According to r2SCAN+U, SnCoZnF6 in P312 has a max. atomic-sphere spin moment m_s of 2.65 μB. According to r2SCAN+U, CaCrC2O6 in P-1 has a max. atomic-sphere spin moment m_s of 3.16 μB. At the DFT-r2SCAN level, VNbB4 in Immm shows a max. atomic-sphere spin moment m_s of 0.73 μB. According to DFT-r2SCAN, SrCo2GaN in Cmcm has a max. atomic-sphere spin moment m_s of 1.37 μB and a stabilization energy of the best altermagnetic state over the best competing magnetic state of -159 meV per magnetic atom. According to r2SCAN+U, NH4NaMnP2O7·3H2O in Cc has a max. atomic-sphere spin moment m_s of 4.28 μB, a mean spin-splitting energy over the uppermost 1 eV of the occupied bands of 0.001 eV, an average spin splitting in the lowest 1 eV of unoccupied states of 0.006 eV and a stabilization energy of the best altermagnetic state over the best competing magnetic state of 0.0 meV per magnetic atom. At the DFT-r2SCAN level, La2Co2Rh3B4 in Fmmm shows a max. atomic-sphere spin moment m_s of 0.24 μB. According to DFT-r2SCAN, Ga5Co6Nb in Cmmm has a max. atomic-sphere spin moment m_s of 1.00 μB. According to r2SCAN+rVV10, Ce2AsTe3 in P-4m2 has a max. atomic-sphere spin moment m_s of 0.95 μB and a stabilization energy of the best altermagnetic state over the best competing magnetic state of -95 meV per magnetic atom.